DFT results

Formula & Case & Theory & Remark & Dissociation energy at 0 K [eV] \\
\hline
gas-phase dissociation iPr-amd⁻ → (CH3)2CHNCNCH(CH3)2⁻ + CH3 & parent molecule: the neutral radical of the N,N'-diisopropylacetamidinato ligand & ωB97M-V//ωB97X-D3(BJ) & not checked against measurements & 3.44 \\
CF$_{3}$SO$_{3}$H⁺ → CF$_{3}$⁺ + SO$_{2}$(OH) (gas phase) & parent molecule: trifluoromethanesulfonic acid & ωB97M-V//ωB97X-D3(BJ) & not checked against measurements & 0.40 \\
the gas-phase dissociation n-C3F7⁺ → C2F4 + CF3⁺ & parent molecule: heptafluoropropyl radical & ωB97M-V//ωB97X-D3(BJ) & not checked against measurements & 1.67 \\
the gas-phase dissociation AlF(NH2)2⁻ → AlF(NH2)⁻ + NH2 & - & ωB97M-V//ωB97X-D3(BJ) & not checked against measurements; the ion is at best metastable & 2.87 \\
the gas-phase dissociation SnMe3(NH2)⁻ → SnMe2(NH2) + CH3⁻ & - & ωB97M-V//ωB97X-D3(BJ) & not checked against measurements; the ion is at best metastable & 2.21 \\
the gas-phase dissociation GeHMe2Cl⁻ → GeMe2Cl⁻ + H & - & ωB97M-V//ωB97X-D3(BJ) & not checked against measurements; the ion is at best metastable; a dipole-bound anion wouldn't show in this basis & 1.29 \\
the gas-phase dissociation ZrEtCl⁺ → ZrEt + Cl⁺ & - & ωB97M-V//ωB97X-D3(BJ) & not checked against measurements; a ground state's spin is unsure & 11.98 \\
Nb(NH$_{2}$)$_{5}$⁺ → NH$_{2}$⁺ + Nb(NH$_{2}$)$_{4}$ (gas phase) & - & ωB97M-V//ωB97X-D3(BJ) & not checked against measurements & 6.27 \\
gas-phase Mo⁻ formation from Mo(O$_{2}$CH)⁻ by O$_{2}$CH elimination & - & ωB97M-V//ωB97X-D3(BJ) & not checked against measurements; a ground state's spin is unsure & 4.16 \\
gas-phase dissociation Nb(NtBu)Br2⁻ → Nb(NtBu)Br + Br⁻ & - & ωB97M-V//ωB97X-D3(BJ) & not checked against measurements & 2.86 \\
reaction TaF$_{3}$(OH)⁺(g) → TaF$_{2}$(OH)(g) + F⁺(g) & - & ωB97M-V//ωB97X-D3(BJ) & not checked against measurements & 16.09 \\
gas-phase dissociation SiH(OMe)⁻ → SiH⁻ + OCH3 & - & ωB97M-V//ωB97X-D3(BJ) & not checked against measurements & 3.81 \\
gas-phase reaction VO$_{2}$Cl⁻ → VO$_{2}$ + Cl⁻ & - & ωB97M-V//ωB97X-D3(BJ) & not checked against measurements; unsure, as CCSD(T) disagrees & 3.72 \\
the gas-phase dissociation SnClBr⁺ → SnCl⁺ + Br & - & ωB97M-V//ωB97X-D3(BJ) & not checked against measurements & 0.74 \\
PCl$_{2}$(NCO)⁻(g) → PCl$_{2}$⁻(g) + NCO(g) & - & ωB97M-V//ωB97X-D3(BJ) & not checked against measurements & 3.35 \\
the gas-phase dissociation SiHFI2⁻ → SiFI2⁻ + H & - & ωB97M-V//ωB97X-D3(BJ) & not checked against measurements & 1.66 \\
reaction MnF$_{4}$⁺(g) → MnF$_{3}$(g) + F⁺(g) & - & ωB97M-V//ωB97X-D3(BJ) & not checked against measurements & 7.49 \\
the gas-phase dissociation SnMeCl2⁻ → SnCl2 + CH3⁻ & - & ωB97M-V//ωB97X-D3(BJ) & not checked against measurements & 4.05 \\
gas-phase dissociation WOCl4(C2H4)⁺ (rearranged) → WOCl4 + C2H4⁺ & - & ωB97M-V//ωB97X-D3(BJ) & not checked against measurements & 1.07 \\
gas-phase dissociation Ru(EtCp)Me⁺ → RuMe + EtCp⁺ & - & ωB97M-V//ωB97X-D3(BJ) & not checked against measurements; a ground state's spin is unsure & 5.07 \\
reaction GeClBr⁺(g) → GeBr(g) + Cl⁺(g) & - & ωB97M-V//ωB97X-D3(BJ) & not checked against measurements & 7.14 \\
the gas-phase dissociation ZnCl(OSiH3)⁺ → Zn(OSiH3) + Cl⁺ & - & ωB97M-V//ωB97X-D3(BJ) & not checked against measurements & 7.13 \\
the gas-phase dissociation Hf(NHMe)(OMe)3⁺ → Hf(OMe)3⁺ + NHMe & - & ωB97M-V//ωB97X-D3(BJ) & not checked against measurements & 2.48 \\
gas-phase dissociation SiMe2(NHMe)⁻ → SiMe(NHMe) + CH3⁻ & - & ωB97M-V//ωB97X-D3(BJ) & not checked against measurements & 2.68 \\